{"formula": "Si-face 4H-SiC(0001) with 1 ML of H in on-top sites", "case": "Cl atom (in Cl3Hf; bonded to Hf; Cl-Hf 2.33 Å) of the adsorbed product of the step Si-H* + HfCl4 → Si-HfCl3* + HCl, at a coverage of 1.02/nm²", "xc": "PBEsol ΔSCF on r2SCAN+rVV10 geometries", "remark": "not checked against measurements; the product may have lower forms", "chemical shift ΔE_b of the chlorine 2p3/2 binding energy relative to chlorine bonded to hafnium in HfCl4 vapour [eV]": -2.03}
{"formula": "amorphous Al2O3 with 7.2 OH per nm²", "case": "Cl atom (bonded to Si; Cl-Si 2.21 Å; one of 2 alike) of intact adsorbed Si2Cl6, coverage 0.90 per nm²", "xc": "PBEsol ΔSCF on r2SCAN+rVV10 geometries", "remark": "not checked against measurements; one small patch, and a learned potential made the glass; the surface is metastable, as it has a lower form; a bond of the surface opens", "chemical shift ΔE_b of the chlorine 2p3/2 binding energy relative to chlorine bonded to silicon in Si2Cl6 vapour [eV]": -2.61}
{"formula": "hydroxylated monoclinic HfO2(-111), with 2.3 terminal OH and 2.3 bridging OH per nm²", "case": "Cl atom (in Cl2HHfO; bonded to Hf, and to Hf of the surface) of the adsorbed product of the step O-HfCl3* + H2O → O-HfCl2(OH)* + HCl (earlier: HfCl4 binds at O-H and loses Cl as HCl), coverage 0.76 per nm²", "xc": "HSE06 ΔSCF on r2SCAN+rVV10 geometries", "remark": "not checked against measurements; the product may have lower forms", "chemical shift ΔE_b of the chlorine 2p3/2 binding energy relative to chlorine bonded to hafnium in HfCl4 vapour [eV]": -2.47}
{"formula": "clean TiN(100)", "case": "Cl atom (bonded to Ti of the surface; one of 2 alike) of the adsorbed product of the step HfCl3* → HfCl2* + Cl* (earlier: HfCl4 dissociates at its bond to Cl), at a coverage of 0.86/nm²", "xc": "r2SCAN ΔSCF on r2SCAN+rVV10 geometries", "remark": "not checked against measurements; the product may have lower forms", "Cl 2p3/2 binding energy shift relative to Cl bonded to Hf in gas-phase HfCl4 (work function of the adsorbate-free surface added) [eV]": -5.48, "initial-state contribution to the chlorine 2p3/2 chemical shift from chlorine bonded to hafnium in HfCl4 vapour, corrected by adding the adsorbate-free substrate's work function [eV]": -3.17, "final-state component ΔE_final of the Cl 2p3/2 shift from Cl bonded to Hf in HfCl4 gas, after addition of the work function of the surface without adsorbate [eV]": -2.31}
{"formula": "clean MgO(100)", "case": "Cl atom (bonded to B, and to Mg of the surface; one of 3 alike) of intact adsorbed BCl3, at a coverage of 0.71/nm²", "xc": "r2SCAN ΔSCF on r2SCAN+rVV10 geometries", "remark": "not checked against measurements; a bond of the surface opens", "chemical shift ΔE_b of the chlorine 2p3/2 binding energy relative to chlorine bonded to boron in BCl3 vapour [eV]": -3.10, "Cl 2p3/2 binding-energy shift excluding final-state relaxation, relative to Cl bound to B in gaseous BCl3 [eV]": -1.88, "final-state effect on the Cl 2p3/2 core-electron binding energy shift from Cl bonded to B in gaseous BCl3 [eV]": -1.22}
{"formula": "Ru(0001)-p(2×2)-O (θ = 1/4, hcp sites)", "case": "Cl atom (in ClMoO2; bonded to Mo, and to Ru of the surface) of the adsorbed product of the step MoO2Cl2 → MoO2Cl* + Cl*, at a coverage of 0.99/nm²", "xc": "PBEsol ΔSCF on r2SCAN+rVV10 geometries", "remark": "not checked against measurements; the product may have lower forms", "Cl 2p3/2 binding energy shift relative to Cl bonded to Mo in gas-phase MoO2Cl2 (work function of the adsorbate-free surface added) [eV]": -2.37}
{"formula": "(111)-oriented CoSi2 with a bare surface ending in the atomic planes Si, Co, Si", "case": "Cl atom (bonded to Si and Co of the surface; one of 2 alike) of reacted Cl2 (split into 2 × Cl (on Co and Si)), at a coverage of 0.91/nm²", "xc": "PBEsol ΔSCF on r2SCAN+rVV10 geometries", "remark": "not checked against measurements; other products may be lower", "Cl 2p3/2 binding energy shift relative to Cl bonded to Cl in gas-phase Cl2, after adding the work function of the adsorbate-free surface [eV]": -3.90}
{"formula": "Si(100)-(2×1), with one OH and one H on each dimer, and every OH on the same side of the row", "case": "Cl atom (bonded to Ta; one of 5 alike) of intact adsorbed TaCl5, coverage 0.85 per nm²", "xc": "r2SCAN ΔSCF on r2SCAN+rVV10 geometries", "remark": "not checked against measurements", "shift in chlorine 2p3/2 binding energy from that of chlorine bonded to tantalum at a distance of 2.27 Å in TaCl5 vapour [eV]": -2.81, "initial-state part of the Cl 2p3/2 shift (relative to Cl bonded to Ta in gaseous TaCl5, 2.27 Å from its heavy neighbour) [eV]": -1.30, "final-state (screening) part of the Cl 2p3/2 shift (relative to Cl bonded to Ta in gaseous TaCl5, 2.27 Å from its heavy neighbour) [eV]": -1.51}
{"formula": "clean (111) surface of rhodium", "case": "Cl atom (bonded to 3 Rh of the surface) of the adsorbed product of the step MoCl5 → MoCl4* + Cl*, at a coverage of 1.01/nm²", "xc": "PBEsol ΔSCF on r2SCAN+rVV10 geometries", "remark": "not checked against measurements; the product may have lower forms", "Cl 2p3/2 binding energy shift relative to Cl bonded to H in gas-phase HCl (work function of the adsorbate-free surface added) [eV]": -3.45}
{"formula": "clean (0001) surface of cobalt", "case": "Cl atom (bonded to Mo, and to 2 Co of the surface; one of 2 alike) of intact adsorbed MoCl5, at a coverage of 1.19/nm²", "xc": "RPBE ΔSCF on r2SCAN+rVV10 geometries", "remark": "not checked against measurements; at best metastable, as a reacted form is lower", "Cl 2p3/2 binding energy shift relative to Cl bonded to H in gas-phase HCl (work function of the adsorbate-free surface added) [eV]": -3.76}
{"formula": "OH-terminated m-ZrO2(-111) (4.5 bridging OH nm⁻²)", "case": "Cl atom (bonded to O and Zr of the surface; accepting an H bond from O) of reacted Cl2 (split into Cl (on Zr) and ClHO (with OH from the slab, on Zr)), at a coverage of 0.75/nm²", "xc": "r2SCAN ΔSCF on r2SCAN+rVV10 geometries", "remark": "not checked against measurements; other products may be lower; less sure, as electrons probably drifted into a level that the hole pulls down", "ΔE_B(Cl 2p3/2) relative to Cl-bound Cl in Cl2 gas [eV]": -2.32, "Cl 2p3/2 final-state shift with respect to Cl bound to Cl in gas-phase Cl2 [eV]": -2.16}
{"formula": "clean (111) surface of iridium", "case": "Cl atom (in BCl2; bonded to B, and to Ir of the surface) of reacted BCl3 (split into BCl2 (on Ir) and Cl (on Ir)), at a coverage of 0.98/nm²", "xc": "r2SCAN ΔSCF on r2SCAN+rVV10 geometries", "remark": "not checked against measurements; other products may be lower", "Cl 2p3/2 binding energy shift relative to Cl bonded to B in gas-phase BCl3 (work function of the adsorbate-free surface added) [eV]": -2.16, "initial-state contribution to the chlorine 2p3/2 chemical shift from chlorine bonded to boron in BCl3 vapour, corrected by adding the adsorbate-free substrate's work function [eV]": 1.05, "final-state component ΔE_final of the Cl 2p3/2 shift from Cl bonded to B in BCl3 gas, after addition of the work function of the surface without adsorbate [eV]": -3.21}
{"formula": "H:Si0.5Ge0.5(100)-(2×1) with both atoms of every dimer singly H-terminated", "case": "Cl atom (bonded to Hf; one of 4 alike) of intact adsorbed HfCl4, at a coverage of 0.82/nm²", "xc": "HSE06 ΔSCF on r2SCAN+rVV10 geometries", "remark": "not checked against measurements; one random arrangement of the alloy", "chemical shift ΔE_b of the chlorine 2p3/2 binding energy relative to chlorine bonded to hafnium in HfCl4 vapour [eV]": -1.83}
{"formula": "pristine wurtzite ZnO(10-10)", "case": "Cl atom (bonded to 2 Zn of the surface) of the adsorbed product of the step MoO2Cl2 → MoO2Cl* + Cl*, at a coverage of 0.75/nm²", "xc": "r2SCAN ΔSCF on r2SCAN+rVV10 geometries", "remark": "not checked against measurements; the product may have lower forms", "chemical shift ΔE_b of the chlorine 2p3/2 binding energy relative to chlorine bonded to molybdenum in MoO2Cl2 vapour [eV]": -2.75, "Cl 2p3/2 binding-energy shift excluding final-state relaxation, relative to Cl bound to Mo in gaseous MoO2Cl2 [eV]": -1.40, "final-state effect on the Cl 2p3/2 core-electron binding energy shift from Cl bonded to Mo in gaseous MoO2Cl2 [eV]": -1.35}
{"formula": "SiO2(101) (α-cristobalite, single SiOH: 4.9 nm⁻²)", "case": "Cl atom (in Cl4Ta; bonded to Ta) of the adsorbed product of the step O-H* + TaCl5 → O-TaCl4* + HCl, at a coverage of 0.61/nm²", "xc": "r2SCAN ΔSCF on r2SCAN+rVV10 geometries", "remark": "not checked against measurements; the product may have lower forms", "chemical shift ΔE_b of the Cl 2p3/2 photoelectron line against its mean position for the different Ta-bonded Cl atoms in TaCl5 vapour [eV]": -0.58, "initial-state part of the Cl 2p3/2 shift (relative to Cl bonded to Ta in gaseous TaCl5, the mean over its unlike such atoms) [eV]": 0.02, "final-state (screening) part of the Cl 2p3/2 shift (relative to Cl bonded to Ta in gaseous TaCl5, the mean over its unlike such atoms) [eV]": -0.60}
{"formula": "clean (110) surface of molybdenum", "case": "Cl atom (in Cl4W; bonded to W, and to 3 Mo of the surface) of the adsorbed product of the step WCl5 → WCl4* + Cl*, at a coverage of 0.89/nm²", "xc": "RPBE ΔSCF on r2SCAN+rVV10 geometries", "remark": "not checked against measurements; the product may have lower forms", "Cl 2p3/2 binding energy shift relative to Cl bonded to H in gas-phase HCl (work function of the adsorbate-free surface added) [eV]": -3.41}
{"formula": "clean AlN(10-10)", "case": "Cl atom (bonded to Si, and to Al of the surface) of intact adsorbed SiMe3Cl, at a coverage of 1.08/nm²", "xc": "HSE06 ΔSCF on r2SCAN+rVV10 geometries", "remark": "not checked against measurements; at best metastable, as a reacted form is lower", "shift in chlorine 2p3/2 binding energy from that of chlorine bonded to silicon in trimethylchlorosilane (TMCS) vapor [eV]": 0.38}
{"formula": "clean RuAl(110)", "case": "Cl atom (bonded to Ti, and to Ru of the surface; one of 4 alike) of intact adsorbed TiCl4, at a coverage of 1.00/nm²", "xc": "r2SCAN ΔSCF on r2SCAN+rVV10 geometries", "remark": "not checked against measurements; partly dissociated, with a bond stretched by over 18%; at best metastable, as a reacted form is lower", "Cl 2p3/2 binding energy shift relative to Cl bonded to Ti in gas-phase TiCl4 (work function of the adsorbate-free surface added) [eV]": -2.81, "initial-state contribution to the chlorine 2p3/2 chemical shift from chlorine bonded to titanium in TiCl4 vapour, corrected by adding the adsorbate-free substrate's work function [eV]": -0.45, "final-state component ΔE_final of the Cl 2p3/2 shift from Cl bonded to Ti in TiCl4 gas, after addition of the work function of the surface without adsorbate [eV]": -2.36}
{"formula": "clean NiAl(110)", "case": "Cl atom (bonded to Ni and 2 Al of the surface) of reacted PCl3 (split into P (on Al and Ni) and 3 × Cl (on Al and Ni)), at a coverage of 1.08/nm²", "xc": "RPBE ΔSCF on r2SCAN+rVV10 geometries", "remark": "not checked against measurements; other products may be lower", "Cl 2p3/2 binding energy shift relative to Cl bonded to P in gas-phase PCl3 (work function of the adsorbate-free surface added) [eV]": -2.82}
{"formula": "bare NiSi(010), in the setting Pnma, whose b is the shortest axis", "case": "Cl atom (in Cl3Ti; bonded to Ti, and to Ni of the surface) of reacted TiCl4 (split into Cl3Ti (on Ni and Si) and Cl (on Si)), coverage 0.89 per nm²", "xc": "PBEsol ΔSCF on r2SCAN+rVV10 geometries", "remark": "not checked against measurements; the thin slab distorts; the surface is metastable, as it has a lower form; other products may be lower", "Cl 2p3/2 binding energy shift relative to Cl bonded to Ti in gas-phase TiCl4 (work function of the adsorbate-free surface added) [eV]": -2.78}
{"formula": "β-Si3N4(0001) slab terminated by 6.0 NH2 and 6.0 NH per square nanometer of surface", "case": "Cl atom (bonded to Hf; accepting an H bond from N; one of 3 alike) of intact adsorbed HfCl4, at a coverage of 0.67/nm²", "xc": "HSE06 ΔSCF on r2SCAN+rVV10 geometries", "remark": "not checked against measurements", "chemical shift ΔE_b of the chlorine 2p3/2 binding energy relative to chlorine bonded to hafnium in HfCl4 vapour [eV]": -2.65}
{"formula": "clean (111) surface of copper", "case": "Cl atom (bonded to Si; one of 2 alike) of intact adsorbed SiH2Cl2, at a coverage of 1.14/nm²", "xc": "PBEsol ΔSCF on r2SCAN+rVV10 geometries", "remark": "not checked against measurements", "Cl 2p3/2 binding energy shift relative to Cl bonded to Si in gas-phase SiH2Cl2 (work function of the adsorbate-free surface added) [eV]": -2.35}
{"formula": "clean (110) surface of tungsten", "case": "Cl atom (in ClSi; bonded to Si) of reacted SiCl4 (split into ClSi (on W) and 3 × Cl (on W)), at a coverage of 0.88/nm²", "xc": "r2SCAN ΔSCF on r2SCAN+rVV10 geometries", "remark": "not checked against measurements; other products may be lower", "Cl 2p3/2 binding energy shift relative to Cl bonded to Si in gas-phase SiCl4 (work function of the adsorbate-free surface added) [eV]": -2.64, "initial-state contribution to the chlorine 2p3/2 chemical shift from chlorine bonded to silicon in SiCl4 vapour, corrected by adding the adsorbate-free substrate's work function [eV]": -0.16, "final-state component ΔE_final of the Cl 2p3/2 shift from Cl bonded to Si in SiCl4 gas, after addition of the work function of the surface without adsorbate [eV]": -2.48}
{"formula": "clean (111) surface of platinum", "case": "Cl atom (in ClMoO2; bonded to Mo) of the adsorbed product of the step MoO2Cl2 → MoO2Cl* + Cl*, at a coverage of 0.94/nm²", "xc": "RPBE ΔSCF on r2SCAN+rVV10 geometries", "remark": "not checked against measurements; the program warned about the relaxation's electronic state; the product may have lower forms", "Cl 2p3/2 binding energy shift relative to Cl bonded to Mo in gas-phase MoO2Cl2 (work function of the adsorbate-free surface added) [eV]": -2.62}